{"compound": "monoclinic PbO2", "space_group": "C2/m, no. 12", "system": "n-type carriers", "method": "HSE06 + SOC", "Seebeck coefficient at 900 K (doping 1e+18 per cm³) [μV/K]": -352, "Seebeck coefficient at 900 K (doping 1e+19 per cm³) [μV/K]": -232, "Seebeck coefficient at 900 K (doping 1e+20 per cm³) [μV/K]": -84}
{"compound": "triclinic AuN2Te", "space_group": "P-1, no. 2", "system": "p-type carriers", "method": "r²SCAN + SOC", "remark": "The undoped crystal's own electrons and holes change the coefficient by 10 μV/K or more up to 10¹⁸ per cm³ at 600 K and up to 10¹⁹ at 900 K, and the second set's often at heavier doping and lower temperature too. Those values hang on the gap, and on giving electrons and holes the same relaxation time. r2SCAN usually makes a gap too narrow. HSE06 gives these bands a gap of 1.13 eV", "Seebeck coefficient at 900 K (doping 1e+18 per cm³) [μV/K]": 48, "Seebeck coefficient at 900 K (doping 1e+19 per cm³) [μV/K]": 390, "Seebeck coefficient at 900 K (doping 1e+20 per cm³) [μV/K]": 243, "Seebeck coefficient at 900 K (doping 1e+21 per cm³) [μV/K]": 75}
{"compound": "rhombohedral TlKO2", "space_group": "R-3m, no. 166", "system": "p-type carriers", "method": "HSE06 + SOC", "Seebeck coefficient at 900 K (doping 1e+18 per cm³) [μV/K]": 886, "Seebeck coefficient at 900 K (doping 1e+19 per cm³) [μV/K]": 688, "Seebeck coefficient at 900 K (doping 1e+20 per cm³) [μV/K]": 489, "Seebeck coefficient at 900 K (doping 1e+21 per cm³) [μV/K]": 292}
{"compound": "defect chalcopyrite Al2HgTe4", "system": "n-type carriers", "method": "HSE06 + SOC", "Seebeck coefficient at 900 K (doping 1e+18 per cm³) [μV/K]": -587, "Seebeck coefficient at 900 K (doping 1e+19 per cm³) [μV/K]": -390, "Seebeck coefficient at 900 K (doping 1e+20 per cm³) [μV/K]": -203, "Seebeck coefficient at 900 K (doping 1e+21 per cm³) [μV/K]": -66}
{"compound": "SbS2", "space_group": "C2/m", "system": "electrons", "method": "r²SCAN + SOC", "Seebeck coefficient at 900 K (doping 1e+18 per cm³) [μV/K]": -642, "Seebeck coefficient at 900 K (doping 1e+19 per cm³) [μV/K]": -448, "Seebeck coefficient at 900 K (doping 1e+20 per cm³) [μV/K]": -252, "Seebeck coefficient at 900 K (doping 1e+21 per cm³) [μV/K]": -93}
{"compound": "tetragonal ZnPd5Se", "space_group": "P4/mmm, no. 123", "system": "n-type carriers", "method": "r²SCAN + SOC", "remark": "The undoped crystal's own electrons and holes change the coefficient by 10 μV/K or more up to 10²¹ per cm³ at 300 K, up to 10²¹ at 600 K and up to 10²¹ at 900 K, and the second set's often at heavier doping and lower temperature too. Those values, of which some even have their sign reversed, hang on the overlap, and on giving electrons and holes the same relaxation time. r2SCAN can close a real gap. HSE06 gives these bands no gap", "Seebeck coefficient at 900 K (doping 1e+18 per cm³) [μV/K]": 36, "Seebeck coefficient at 900 K (doping 1e+19 per cm³) [μV/K]": 36, "Seebeck coefficient at 900 K (doping 1e+20 per cm³) [μV/K]": 36, "Seebeck coefficient at 900 K (doping 1e+21 per cm³) [μV/K]": 35}
{"compound": "Cs2Al2Si3O10", "space_group": "Fdd2", "system": "electrons", "method": "HSE06 + SOC", "Seebeck coefficient at 900 K (doping 1e+18 per cm³) [μV/K]": -534, "Seebeck coefficient at 900 K (doping 1e+19 per cm³) [μV/K]": -338, "Seebeck coefficient at 900 K (doping 1e+20 per cm³) [μV/K]": -156}
{"compound": "cubic MgO2", "space_group": "Pa-3, no. 205", "system": "n-type carriers", "method": "r²SCAN + SOC", "Seebeck coefficient at 900 K (doping 1e+18 per cm³) [μV/K]": -897, "Seebeck coefficient at 900 K (doping 1e+19 per cm³) [μV/K]": -699, "Seebeck coefficient at 900 K (doping 1e+20 per cm³) [μV/K]": -500, "Seebeck coefficient at 900 K (doping 1e+21 per cm³) [μV/K]": -301}
{"compound": "chalcopyrite CuBS2", "system": "n-type carriers", "method": "r²SCAN + SOC", "Seebeck coefficient at 900 K (doping 1e+18 per cm³) [μV/K]": -597, "Seebeck coefficient at 900 K (doping 1e+19 per cm³) [μV/K]": -402, "Seebeck coefficient at 900 K (doping 1e+20 per cm³) [μV/K]": -232, "Seebeck coefficient at 900 K (doping 1e+21 per cm³) [μV/K]": -108}
{"compound": "monoclinic W2LuCsO8", "space_group": "P2/c, no. 13", "system": "n-type carriers", "method": "r²SCAN + SOC", "remark": "The electrons are so heavy that they may hop rather than move in bands, which the calculation assumes", "Seebeck coefficient at 900 K (doping 1e+18 per cm³) [μV/K]": -774, "Seebeck coefficient at 900 K (doping 1e+19 per cm³) [μV/K]": -575, "Seebeck coefficient at 900 K (doping 1e+20 per cm³) [μV/K]": -376, "Seebeck coefficient at 900 K (doping 1e+21 per cm³) [μV/K]": -173}
{"compound": "rhombohedral ordered Ba0.5Sr0.5SeO4", "space_group": "R-3, no. 148", "system": "p-type carriers", "method": "HSE06 + SOC", "remark": "The holes are so heavy that they may hop rather than move in bands, which the calculation assumes", "Seebeck coefficient at 900 K (doping 1e+18 per cm³) [μV/K]": 880, "Seebeck coefficient at 900 K (doping 1e+19 per cm³) [μV/K]": 682, "Seebeck coefficient at 900 K (doping 1e+20 per cm³) [μV/K]": 484, "Seebeck coefficient at 900 K (doping 1e+21 per cm³) [μV/K]": 286}
{"compound": "RuBr3", "space_group": "Pmmn", "system": "electrons", "method": "r²SCAN + SOC", "remark": "The undoped crystal's own electrons and holes change the coefficient by 10 μV/K or more up to 10²⁰ per cm³ at 300 K, up to 10²⁰ at 600 K and up to 10²¹ at 900 K, and the second set's often at heavier doping and lower temperature too. Those values hang on the gap, and on giving electrons and holes the same relaxation time. r2SCAN usually makes a gap too narrow. HSE06 gives these bands a gap of 1.11 eV", "Seebeck coefficient at 900 K (doping 1e+18 per cm³) [μV/K]": -93, "Seebeck coefficient at 900 K (doping 1e+19 per cm³) [μV/K]": -94, "Seebeck coefficient at 900 K (doping 1e+20 per cm³) [μV/K]": -101, "Seebeck coefficient at 900 K (doping 1e+21 per cm³) [μV/K]": -111}